cesium hexaiodoplatinate(IV) (space group Fm-3m, no. 225) was studied in HSE06, on r²SCAN+rVV10's cells, where its HSE06 bandgap pressure coefficient dE_g/dP equals -208.7 meV per GPa and its V(dE_g/dV) from HSE06 equals 3.03 eV.
Within DFT-r2SCAN, BiScO3 (space group R3c) is found to have a ρ of 7.27 g/cc, an E_hull (compound itself excluded from the hull) of 27 meV/atom and a cohesive energy of 5.51 eV/atom.
Within DFT-HSE06, ZrCe₃O₈ (space group P4/mmm, no. 123) is found to have a calculated minimum vertical gap between the valence and conduction bands of 3.59 eV.
Within optB86b-vdW, SiNF (space group Pca2₁, no. 29) is found to have a ρ of 2.89 g/cc and an E_hull (compound itself excluded from the hull) of -20 meV/atom.
Within DFT-HSE06, MnMgCs₂F₆ (space group P4/mmm, no. 123) is found to have a ΔH_f of -3.10 eV/atom.
BiCaO₂Br (space group Cmcm, no. 63) was studied in optB86b-vdW, where its ρ equals 6.12 g/cc.
LaAl (space group Pm-3m) was studied in DFT-PBE, where its ρ equals 5.00 g/cc, its E_hull (compound itself excluded from the hull) equals 59 meV/atom, its cohesive energy equals 4.18 eV/atom and its density of states at the Fermi level equals 0.33 per eV per atom. In the lab, LaAl (Cmcm) shows a density of 5.145 g/cm³ (X-ray density).
Within r²SCAN+rVV10, PbLa3Te3 (space group C2) is found to have a volume per atom of 32.5 Å^3/atom.
Within r²SCAN+rVV10, Lu₈B₁₈O₂₇Cl₂₄ (space group P31m, no. 157) is found to have a ΔH_f of -2.56 eV/atom.
BaCs₃Br₅ (space group C2/c, no. 15) was studied in r²SCAN+rVV10, where its calculated energy gap equals 4.80 eV.
Within r²SCAN+D4, lithium metaphosphate (space group Pbcm, no. 57) is found to have an E_hull (compound itself excluded from the hull) of 35 meV/atom.
MoAlO₄ (space group C2/m, no. 12) was studied in DFT-r2SCAN, where its G-modulus equals 147 GPa and its elastic modulus equals 370 GPa.